{"compound": "h-TiAl₂", "system": "+6.75% shear, axes [100] and [001]", "method": "hybrid DFT (HSE06)", "theoretical energy band gap [eV]": 0.0}
{"compound": "CuAlS₂", "space_group": "R3̄m", "lab value": "CuAlS2 (chalcopyrite): band gap 3.5 eV (approximate)", "method": "DFT-PBEsol", "theoretical energy band gap [eV]": 1.3}